Simulation summary

With scalar-relativistic r2SCAN, we obtain for an isolated neutral C–Ni atom pair (lowest electronic state found) an energy of the next electron configuration found above the lowest (1.1 Å apart) of 0.09 eV, an energy of the next electron configuration found above the lowest (1.2 Å apart) of 0.04 eV, an energy of the next electron configuration found above the lowest (1.3 Å apart) of 0.15 eV and an energy of the next electron configuration found above the lowest (1.4 Å apart) of 0.23 eV. Calculations on an isolated neutral Cd–Tl atom pair (lowest electronic state found) with scalar-relativistic r2SCAN yield an energy of the next electron configuration found above the lowest (1.6 Å apart) of 0.18 eV, an energy of the next electron configuration found above the lowest (1.8 Å apart) of 0.78 eV, an energy of the next electron configuration found above the lowest (2.4 Å apart) of 0.91 eV, an energy of the next electron configuration found above the lowest (2.6 Å apart) of 0.65 eV and an energy of the next electron configuration found above the lowest (2.8 Å apart) of 0.44 eV. With scalar-relativistic r2SCAN, we obtain for an isolated neutral Ge–Pd atom pair (lowest electronic state found) an energy of the next electron configuration found above the lowest (1.8 Å apart) of 0.54 eV and an energy of the next electron configuration found above the lowest (2 Å apart) of 0.50 eV. Calculations on an isolated neutral H–Ga atom pair (lowest electronic state found) with scalar-relativistic r2SCAN yield an energy of the next electron configuration found above the lowest (0.6 Å apart) of 0.20 eV, an energy of the next electron configuration found above the lowest (0.7 Å apart) of 0.15 eV, an energy of the next electron configuration found above the lowest (0.8 Å apart) of 0.48 eV and an energy of the next electron configuration found above the lowest (0.9 Å apart) of 0.76 eV. Calculations on an isolated neutral Sc–I atom pair (lowest electronic state found) with scalar-relativistic r2SCAN yield an energy of the next electron configuration found above the lowest (1.3 Å apart) of 0.12 eV, an energy of the next electron configuration found above the lowest (1.4 Å apart) of 0.42 eV, an energy of the next electron configuration found above the lowest (1.5 Å apart) of 0.55 eV, an energy of the next electron configuration found above the lowest (1.6 Å apart) of 0.04 eV, an energy of the next electron configuration found above the lowest (1.8 Å apart) of 0.19 eV and an energy of the next electron configuration found above the lowest (2 Å apart) of 0.08 eV. With scalar-relativistic r2SCAN, we obtain for an isolated neutral Cu–Pd atom pair (lowest electronic state found) an energy of the next electron configuration found above the lowest (0.4 Å apart) of 0.72 eV, an energy of the next electron configuration found above the lowest (0.45 Å apart) of 0.06 eV, an energy of the next electron configuration found above the lowest (1.1 Å apart) of 0.95 eV, an energy of the next electron configuration found above the lowest (1.5 Å apart) of 0.93 eV, an energy of the next electron configuration found above the lowest (1.6 Å apart) of 0.71 eV and an energy of the next electron configuration found above the lowest (1.8 Å apart) of 0.46 eV. With scalar-relativistic r2SCAN, we obtain for an isolated neutral Tc–Rh atom pair (lowest electronic state found) an energy of the next electron configuration found above the lowest (1.5 Å apart) of 0.19 eV, an energy of the next electron configuration found above the lowest (1.6 Å apart) of 0.21 eV, an energy of the next electron configuration found above the lowest (1.8 Å apart) of 0.12 eV and an energy of the next electron configuration found above the lowest (2 Å apart) of 0.40 eV. With scalar-relativistic r2SCAN, we obtain for an isolated neutral B–Ni atom pair (lowest electronic state found) an energy of the next electron configuration found above the lowest (0.35 Å apart) of 0.22 eV, an energy of the next electron configuration found above the lowest (0.4 Å apart) of 0.33 eV, an energy of the next electron configuration found above the lowest (0.45 Å apart) of 0.41 eV, an energy of the next electron configuration found above the lowest (0.5 Å apart) of 0.45 eV, an energy of the next electron configuration found above the lowest (0.6 Å apart) of 0.41 eV and an energy of the next electron configuration found above the lowest (0.7 Å apart) of 0.43 eV. Calculations on an isolated neutral Cl–W atom pair (lowest electronic state found) with scalar-relativistic r2SCAN yield an energy of the next electron configuration found above the lowest (1.5 Å apart) of 0.29 eV, an energy of the next electron configuration found above the lowest (1.6 Å apart) of 0.24 eV, an energy of the next electron configuration found above the lowest (1.8 Å apart) of 0.30 eV and an energy of the next electron configuration found above the lowest (2 Å apart) of 0.75 eV. Calculations on an isolated pair of neutral Xe and Pt atoms (lowest electronic state found) with scalar-relativistic r2SCAN yield an energy of the next electron configuration found above the lowest (0.45 Å apart) of 0.44 eV, an energy of the next electron configuration found above the lowest (0.5 Å apart) of 0.03 eV, an energy of the next electron configuration found above the lowest (0.6 Å apart) of 0.48 eV, an energy of the next electron configuration found above the lowest (0.7 Å apart) of 0.56 eV, an energy of the next electron configuration found above the lowest (0.9 Å apart) of 0.59 eV and an energy of the next electron configuration found above the lowest (2.4 Å apart) of 0.85 eV. Calculations on an isolated neutral Kr–Ta atom pair (lowest electronic state found) with scalar-relativistic r2SCAN yield an energy of the next electron configuration found above the lowest (1.6 Å apart) of 0.30 eV, an energy of the next electron configuration found above the lowest (1.8 Å apart) of 0.06 eV, an energy of the next electron configuration found above the lowest (2 Å apart) of 0.01 eV, an energy of the next electron configuration found above the lowest (2.2 Å apart) of 0.03 eV, an energy of the next electron configuration found above the lowest (2.4 Å apart) of 0.03 eV and an energy of the next electron configuration found above the lowest (2.8 Å apart) of 0.06 eV. Calculations on an isolated neutral Sb–Pt atom pair (lowest electronic state found) with scalar-relativistic r2SCAN yield an energy of the next electron configuration found above the lowest (0.4 Å apart) of 0.45 eV, an energy of the next electron configuration found above the lowest (0.5 Å apart) of 0.58 eV, an energy of the next electron configuration found above the lowest (0.6 Å apart) of 0.50 eV, an energy of the next electron configuration found above the lowest (1.2 Å apart) of 0.01 eV, an energy of the next electron configuration found above the lowest (1.4 Å apart) of 0.05 eV and an energy of the next electron configuration found above the lowest (1.5 Å apart) of 0.80 eV. Calculations on an isolated pair of neutral Si and Se atoms (lowest electronic state found) with scalar-relativistic r2SCAN yield an energy of the next electron configuration found above the lowest (0.3 Å apart) of 0.69 eV, an energy of the next electron configuration found above the lowest (0.35 Å apart) of 0.23 eV, an energy of the next electron configuration found above the lowest (0.4 Å apart) of 0.65 eV, an energy of the next electron configuration found above the lowest (0.45 Å apart) of 0.15 eV, an energy of the next electron configuration found above the lowest (0.5 Å apart) of 0.04 eV and an energy of the next electron configuration found above the lowest (0.6 Å apart) of 0.03 eV. Calculations on an isolated neutral Ta–Pt atom pair (lowest electronic state found) with scalar-relativistic r2SCAN yield an energy of the next electron configuration found above the lowest (1.6 Å apart) of 0.03 eV and an energy of the next electron configuration found above the lowest (1.8 Å apart) of 0.03 eV. Calculations on an isolated neutral Mo–Hf atom pair (lowest electronic state found) with scalar-relativistic r2SCAN yield an energy of the next electron configuration found above the lowest (2.2 Å apart) of 0.31 eV. Calculations on an isolated neutral W–Re atom pair (lowest electronic state found) with scalar-relativistic r2SCAN yield an energy of the next electron configuration found above the lowest (0.45 Å apart) of 0.59 eV, an energy of the next electron configuration found above the lowest (0.5 Å apart) of 0.08 eV, an energy of the next electron configuration found above the lowest (0.6 Å apart) of 0.74 eV, an energy of the next electron configuration found above the lowest (0.7 Å apart) of 0.48 eV, an energy of the next electron configuration found above the lowest (0.8 Å apart) of 0.23 eV and an energy of the next electron configuration found above the lowest (0.9 Å apart) of 0.05 eV. Calculations on an isolated neutral O–Cu atom pair (lowest electronic state found) with scalar-relativistic r2SCAN yield an energy of the next electron configuration found above the lowest (0.5 Å apart) of 0.77 eV, an energy of the next electron configuration found above the lowest (0.6 Å apart) of 0.04 eV, an energy of the next electron configuration found above the lowest (0.7 Å apart) of 0.46 eV, an energy of the next electron configuration found above the lowest (0.8 Å apart) of 0.57 eV, an energy of the next electron configuration found above the lowest (0.9 Å apart) of 0.41 eV and an energy of the next electron configuration found above the lowest (1 Å apart) of 0.14 eV. With scalar-relativistic r2SCAN, we obtain for an isolated neutral Rb–Ag atom pair (lowest electronic state found) an energy of the next electron configuration found above the lowest (0.8 Å apart) of 0.52 eV. With scalar-relativistic r2SCAN, we obtain for an isolated neutral Zr–Tl atom pair (lowest electronic state found) an energy of the next electron configuration found above the lowest (1.5 Å apart) of 0.15 eV, an energy of the next electron configuration found above the lowest (1.6 Å apart) of 0.03 eV, an energy of the next electron configuration found above the lowest (1.8 Å apart) of 0.03 eV, an energy of the next electron configuration found above the lowest (2 Å apart) of 0.02 eV, an energy of the next electron configuration found above the lowest (2.2 Å apart) of 0.33 eV and an energy of the next electron configuration found above the lowest (2.4 Å apart) of 0.41 eV. Calculations on an isolated neutral Ar–Cd atom pair (lowest electronic state found) with scalar-relativistic r2SCAN yield an energy of the next electron configuration found above the lowest (0.4 Å apart) of 0.98 eV, an energy of the next electron configuration found above the lowest (0.5 Å apart) of 0.03 eV and an energy of the next electron configuration found above the lowest (0.6 Å apart) of 0.43 eV. With scalar-relativistic r2SCAN, we obtain for an isolated neutral Ne–Cu atom pair (lowest electronic state found) an energy of the next electron configuration found above the lowest (0.15 Å apart) of 0.87 eV, an energy of the next electron configuration found above the lowest (0.7 Å apart) of 0.40 eV, an energy of the next electron configuration found above the lowest (0.8 Å apart) of 0.07 eV and an energy of the next electron configuration found above the lowest (0.9 Å apart) of 0.70 eV. With scalar-relativistic r2SCAN, we obtain for an isolated pair of neutral H and Zr atoms (lowest electronic state found) an energy of the next electron configuration found above the lowest (0.05 Å apart) of 0.21 eV, an energy of the next electron configuration found above the lowest (0.07 Å apart) of 0.31 eV, an energy of the next electron configuration found above the lowest (0.1 Å apart) of 0.41 eV, an energy of the next electron configuration found above the lowest (0.125 Å apart) of 0.44 eV, an energy of the next electron configuration found above the lowest (0.15 Å apart) of 0.46 eV and an energy of the next electron configuration found above the lowest (0.2 Å apart) of 0.46 eV. Calculations on an isolated neutral Sb–I atom pair (lowest electronic state found) with scalar-relativistic r2SCAN yield an energy of the next electron configuration found above the lowest (0.35 Å apart) of 0.57 eV, an energy of the next electron configuration found above the lowest (0.4 Å apart) of 0.81 eV, an energy of the next electron configuration found above the lowest (0.45 Å apart) of 0.97 eV, an energy of the next electron configuration found above the lowest (0.6 Å apart) of 0.41 eV, an energy of the next electron configuration found above the lowest (0.7 Å apart) of 0.01 eV and an energy of the next electron configuration found above the lowest (0.8 Å apart) of 0.09 eV. Calculations on an isolated neutral Fe–Ga atom pair (lowest electronic state found) with scalar-relativistic r2SCAN yield an energy of the next electron configuration found above the lowest (0.3 Å apart) of 0.52 eV, an energy of the next electron configuration found above the lowest (0.8 Å apart) of 0.81 eV, an energy of the next electron configuration found above the lowest (0.9 Å apart) of 0.44 eV, an energy of the next electron configuration found above the lowest (1 Å apart) of 0.50 eV, an energy of the next electron configuration found above the lowest (1.1 Å apart) of 0.77 eV and an energy of the next electron configuration found above the lowest (1.2 Å apart) of 0.34 eV.